Computed values

* Pd_2 cluster on monolayer MoS$_{2}$, most stable of the structures adsorbed flat: r2SCAN+rVV10 shortest Pd-Pd internuclear distance in the cluster 3.00 Å, d$_{min}$ to surface S 2.28 Å, net Bader charge of the cluster 0.36 e, net spin magnetisation of the cluster by Hirshfeld partitioning 0.0 μB, cluster–support adhesion energy, E$_{adh}$ (gas-phase cluster fixed in the adsorbed geometry as reference, positive for binding) 4.51 eV
* Pd_3 on 2D hexagonal BN (monolayer), most stable of the structures adsorbed flat: r2SCAN+rVV10 shortest Pd-Pd internuclear distance in the cluster 2.55 Å, d$_{min}$ to surface B 2.27 Å, net Bader charge of the cluster 0.07 e, net spin magnetisation of the cluster by Hirshfeld partitioning 1.8 μB, cluster–support adhesion energy, E$_{adh}$ (gas-phase cluster fixed in the adsorbed geometry as reference, positive for binding) 1.28 eV
* Pd_4 cluster on monolayer WSe$_{2}$, most stable 3D or vertical isomer: r2SCAN+rVV10 shortest Pd-Pd internuclear distance in the cluster 2.55 Å, d$_{min}$ to surface Se 2.40 Å, net Bader charge of the cluster -0.02 e, net spin magnetisation of the cluster by Hirshfeld partitioning 1.7 μB, cluster–support adhesion energy, E$_{adh}$ (gas-phase cluster fixed in the adsorbed geometry as reference, positive for binding) 2.85 eV
* Pd3/W(110), most stable 3D or vertical isomer: r2SCAN+rVV10 shortest Pd-Pd internuclear distance in the cluster 2.55 Å, d$_{min}$ to surface W 2.53 Å, net Bader charge of the cluster -1.14 e, net spin magnetisation of the cluster by Hirshfeld partitioning 0.0 μB, cluster–support adhesion energy, E$_{adh}$ (gas-phase cluster fixed in the adsorbed geometry as reference, positive for binding) 8.59 eV
* a 4-atom Pd cluster on Ru(0001), lowest flat-lying form: r2SCAN+rVV10 shortest Pd-Pd internuclear distance in the cluster 2.77 Å, d$_{min}$ to surface Ru 2.60 Å, net Bader charge of the cluster -0.59 e, net spin magnetisation of the cluster by Hirshfeld partitioning 0.0 μB, cluster–support adhesion energy, E$_{adh}$ (gas-phase cluster fixed in the adsorbed geometry as reference, positive for binding) 11.71 eV
* 4-atom Pd cluster on the bare TiN(100) surface, most stable 3D or vertical isomer: r2SCAN+rVV10 shortest Pd-Pd internuclear distance in the cluster 2.58 Å, d$_{min}$ to surface N 2.02 Å, net Bader charge of the cluster -0.91 e, net spin magnetisation of the cluster by Hirshfeld partitioning 0.0 μB, cluster–support adhesion energy, E$_{adh}$ (gas-phase cluster fixed in the adsorbed geometry as reference, positive for binding) 6.87 eV
* 2-atom Pd cluster on the bare AlN(10-10) surface, most stable of the structures adsorbed flat: r2SCAN+rVV10 shortest Pd-Pd internuclear distance in the cluster 2.79 Å, d$_{min}$ to surface N 2.10 Å, net Bader charge of the cluster -0.52 e, net spin magnetisation of the cluster by Hirshfeld partitioning 0.0 μB, cluster–support adhesion energy, E$_{adh}$ (gas-phase cluster fixed in the adsorbed geometry as reference, positive for binding) 5.26 eV
* Pd_5 cluster on the clean Ta-terminated θ-TaN(0001) surface, most stable 3D or vertical isomer: DFT (PBEsol) shortest Pd-Pd internuclear distance in the cluster 2.57 Å, d$_{min}$ to surface Ta 2.58 Å, net Bader charge of the cluster -2.58 e, net spin magnetisation of the cluster by Hirshfeld partitioning 0.0 μB, cluster–support adhesion energy, E$_{adh}$ (gas-phase cluster fixed in the adsorbed geometry as reference, positive for binding) 15.98 eV
* supported Pd_5 cluster on bare β-phase Mo$_{2}$N(001), most stable 3D or vertical isomer: DFT (PBEsol) shortest Pd-Pd internuclear distance in the cluster 2.53 Å, d$_{min}$ to surface N 2.02 Å, net Bader charge of the cluster -1.21 e, net spin magnetisation of the cluster by Hirshfeld partitioning 0.0 μB, cluster–support adhesion energy, E$_{adh}$ (gas-phase cluster fixed in the adsorbed geometry as reference, positive for binding) 10.94 eV
* a 2-atom Pd cluster on Si(111), with one H on each top Si atom, lowest form found, including any reaction with the surface: r2SCAN+rVV10 (remark: it reacts with the surface, and a lower structure may well be missing) shortest Pd-Pd internuclear distance in the cluster 2.82 Å, d$_{min}$ to surface H 2.00 Å, net spin magnetisation of the cluster by Hirshfeld partitioning 0.0 μB, cluster–support adhesion energy, E$_{adh}$ (gas-phase cluster fixed in the adsorbed geometry as reference, positive for binding) 6.02 eV
* adsorbed palladium cluster of 5 atoms on graphene, most stable of the structures adsorbed flat: r2SCAN+rVV10 shortest Pd-Pd internuclear distance in the cluster 2.65 Å, d$_{min}$ to surface C 2.15 Å, net Bader charge of the cluster 0.41 e, net spin magnetisation of the cluster by Hirshfeld partitioning 1.1 μB, cluster–support adhesion energy, E$_{adh}$ (gas-phase cluster fixed in the adsorbed geometry as reference, positive for binding) 2.65 eV